First-principles data

formula, space group, case, functional, remark, result
amorphous In-Ga oxide (In:Ga = 3:1), -, "O atom (neighbours Ga at 1.86 Å (which has 4 O), In at 2.09 Å (5 O), In at 2.22 Å (5 O); 2.57 Å from the defect) at an O vacancy (charge 0; the missing O was bonded to 3 In and 1 Ga; nearest metals Ga at 1.6 Å, In at 2.0 Å, In at 2.3 Å, In at 2.7 Å and Ga at 3.4 Å)", r²SCAN with a full core hole, such values missed their lab check; a learned potential made the glass; it may ionize in a larger cell, shift of the onset of the O K-edge absorption (relative to the same atom without the defect) -0.43 eV; shift of the centroid of the O K-edge absorption (relative to the same atom without the defect) -0.08 eV
amorphous Al2O3 with an amorphous HfO2 overlayer, -, Al atom (bonded to 5 O at 1.74 to 2.03 Å; 3.1 Å from the defect's centre; 0.9 Å into the amorphous Al2O3 from the interface) at an O vacancy with added H (charge +1; 0.5 Å into the amorphous HfO2 from the interface) in a stack, PBEsol ΔSCF on HSE06 geometries, atoms' shifts narrowly missed their lab check; one small model of the interface; includes a wider rearrangement of the stack; atoms move off their sites; the frozen core made Al's shifts 12% off in test molecules, core-level Al 2p binding-energy shift (relative to the same atom without the defect) 0.17 eV; initial-state part of the Al 2p shift (relative to the same atom without the defect) 0.18 eV; final-state (screening) part of the Al 2p shift (relative to the same atom without the defect) -0.01 eV
TaC, Fm-3m, In on C's site, RPBE on r²SCAN geometries, not checked against measurements, solution energy (against bulk In and diamond) 8.41 eV
theta-Al2O3, C2/m, "H(i)–H(i) complex, charge +1, spin 1/2, about C1 symmetry, nucleus: Al with 6 O at 1.85 to 2.01 Å, 3.99 Å from the atom with the most spin", DD-PBE0 on HSE06 geometries, this charge is never the stable one; the isotropic part lacks core polarization, isotropic ²⁷Al hyperfine coupling a 16.3 MHz; axial ²⁷Al hyperfine coupling b (A∥ = a + 2b) 1.35 MHz